compound  symmetry  theory  remark  enthalpy of formation [eV per atom]
GaInMg  I-4m2, no. 119  GGA-PBEsol  -  0.1
Al3In4ScN8  Pm, no. 6  DFT-LDA  doubtful: it includes the strain energy of another functional's geometry  -1.1